Crystal, Symmetry, Functional, Result
AlGeTe, R-3m, r²SCAN+D4, m_h* along the heaviest direction 1.16 m₀; DOS effective mass m_d* for holes 0.60 m₀; energy separation between the highest and second-highest valence bands at the VBM k-point 0.47 eV; closest approach in energy of the top valence band to the next lower band around the VBM 0.37 eV; maximum electron or hole effective mass over all directions 1.16 m₀
orthorhombic Ge2 Hf1 Te5, Cmcm, r²SCAN+rVV10, m_h* along the heaviest direction 6.91 m₀; energy separation between the highest and second-highest valence bands at the VBM k-point 0.48 eV; smallest vertical gap to the next band up among states near the conduction band edge 0.27 eV; closest approach in energy of the top valence band to the next lower band around the VBM 0.33 eV; energy of the lowest opposite-spin conduction state above the conduction band minimum 0.00 eV; splitting between the spin-up and spin-down valence band maxima 0.00 eV
γ-PdCl2, -, r²SCAN+rVV10, m_h* along the heaviest direction 2.61 m₀; energy separation between the highest and second-highest valence bands at the VBM k-point 0.58 eV; smallest vertical gap to the next band up among states near the conduction band edge 0.13 eV; closest approach in energy of the top valence band to the next lower band around the VBM 0.50 eV; maximum electron or hole effective mass over all directions 2.61 m₀; heavier of the conduction- and valence-band DOS masses 1.66 m₀
rhombohedral pyrochlore La3Zn2Sb3O14, -, r²SCAN, m_h* along the heaviest direction 2.24 m₀; energy separation between the highest and second-highest valence bands at the VBM k-point 0.00 eV; smallest vertical gap to the next band up among states near the conduction band edge 1.10 eV; closest approach in energy of the top valence band to the next lower band around the VBM 0.00 eV; energy of the lowest opposite-spin conduction state above the conduction band minimum 0.00 eV; splitting between the spin-up and spin-down valence band maxima 0.00 eV
orthorhombic O4 Sn1 Sr2, Cmce, r²SCAN, m_h* along the heaviest direction 8.24 m₀; energy separation between the highest and second-highest valence bands at the VBM k-point 0.21 eV; smallest vertical gap to the next band up among states near the conduction band edge 2.08 eV; closest approach in energy of the top valence band to the next lower band around the VBM 0.00 eV
orthorhombic As1 Ca1 Li1, Pnma, r²SCAN, m_h* along the heaviest direction 0.84 m₀; energy separation between the highest and second-highest valence bands at the VBM k-point 0.08 eV; smallest vertical gap to the next band up among states near the conduction band edge 0.00 eV; closest approach in energy of the top valence band to the next lower band around the VBM 0.02 eV; heavier-carrier mean m* 0.63 m₀
tetragonal O4 Ti1 Tl4, I4_1/a, r²SCAN, m_h* along the heaviest direction 9.51 m₀; energy separation between the highest and second-highest valence bands at the VBM k-point 0.30 eV; smallest vertical gap to the next band up among states near the conduction band edge 0.05 eV; closest approach in energy of the top valence band to the next lower band around the VBM 0.04 eV; energy of the lowest opposite-spin conduction state above the conduction band minimum 0.00 eV; splitting between the spin-up and spin-down valence band maxima 0.00 eV
trigonal Li2 Na1 Sb3 Zn3, P3m1, r²SCAN, m_h* along the heaviest direction 0.28 m₀; energy separation between the highest and second-highest valence bands at the VBM k-point 0.01 eV; smallest vertical gap to the next band up among states near the conduction band edge 0.04 eV; closest approach in energy of the top valence band to the next lower band around the VBM 0.00 eV; heavier-carrier mean m* 0.26 m₀